DFT-r2SCAN gives the (11-20) surface of GaAlSb2 in R3m (8.8 Å film) (remark: doubtful: it includes the strain energy of another functional's geometry) a surface energy γ of 0.6 J/m2.
DFT-PBE gives Na2CoAlO4 in C2/m a formation energy of -1.9 eV atom⁻¹.
DFT-PBEsol gives SrBiO2I(100) in Cmcm (5.9 Å thick film) an E_vac − E_VBM of 6.4 eV.
SCAN gives Sr2HfTiO6 in I4/m (remark: doubtful) a CBM effective mass of 0.80 m₀.